MgO(100)/BaHfN2(001) interface by r2SCAN+rVV10 -> work of separation 0.725 J/m², shortest nearest-neighbor distance across the interface 2.32 angstrom, interfacial dipole 1.85 eV
TiO2(100) [P4_2/mnm]/MgTa2O6(100) interface by r2SCAN+rVV10 -> work of separation 2.66 J/m², shortest nearest-neighbor distance across the interface 1.90 angstrom, interfacial dipole -0.416 eV
V2O5(001)/FeAs2(001) interface by r2SCAN+rVV10 -> work of separation 1.26 J/m², shortest nearest-neighbor distance across the interface 1.75 angstrom, interfacial dipole 2.70 eV
Al(100)/Ru2Si(001) interface by r2SCAN+rVV10 -> work of separation 3.52 J/m², shortest nearest-neighbor distance across the interface 2.35 angstrom, Φ(Al) − Φ(Ru2Si) -0.431 eV
Nb2O5(001)/BeO(11-20) interface by r2SCAN+rVV10 -> work of separation 1.45 J/m², shortest nearest-neighbor distance across the interface 1.58 angstrom, interfacial dipole 0.429 eV
AcH2(111)/ε-GaSe(0001) interface by r2SCAN+rVV10 (remark: this method failed a lab check: work of separation) -> work of separation 0.632 J/m²
Ba4Ta2O9(10-12)/Mg2SiO4(100) interface by r2SCAN+rVV10 -> work of separation 1.23 J/m², shortest nearest-neighbor distance across the interface 1.89 angstrom, interfacial dipole -0.451 eV
Zn2PN3(100)/CdCN2(01-12) interface by r2SCAN+rVV10 -> work of separation 0.847 J/m², shortest nearest-neighbor distance across the interface 2.11 angstrom, interfacial dipole 0.524 eV
P-3m1 CaI2(0001) on P42/mnm SnO2(110) by r2SCAN+rVV10 -> work of separation 0.251 J/m², shortest nearest-neighbor distance across the interface 3.08 angstrom, interfacial dipole -0.457 eV
HgIn(01-12)/CoSi2(111) interface by r2SCAN+rVV10 -> work of separation 1.59 J/m², shortest nearest-neighbor distance across the interface 2.59 angstrom, Φ(HgIn) − Φ(CoSi2) -1.18 eV
P21/m ZrSe3(001) on Cmc21 Si2N2O(110) by r2SCAN+rVV10 -> work of separation 0.230 J/m², shortest nearest-neighbor distance across the interface 1.82 angstrom, interfacial dipole -0.777 eV
P63/mmc Ti2AlC(0001) on P-6m2 WC(10-11), fit 2 by r2SCAN+rVV10 -> work of separation 4.85 J/m², shortest nearest-neighbor distance across the interface 2.30 angstrom, Φ(Ti2AlC) − Φ(WC) 0.499 eV